A Zr atom (bonded to 5 O at 1.94 to 2.24 Å and 1 Si at 2.88 Å; 2.0 Å from the defect's centre; 1.3 Å into the amorphous ZrO2 from the interface) at an O vacancy (charge 0; 0.3 Å into the amorphous ZrO2 from the interface) in a stack of all-amorphous ZrO2-on-SiO2 stack was studied in r²SCAN ΔSCF on HSE06 geometries (remark: atoms' shifts narrowly missed their lab check; one small model of the interface), where its Zr 3d core-level shift with respect to the mean binding energy in the interior of a-ZrO2 without the defect equals -0.48 eV.